1. Ag2Ru2O7 (Fd-3m, No. 227): r2SCAN meta-GGA shear modulus 87 GPa, Young's modulus 223 GPa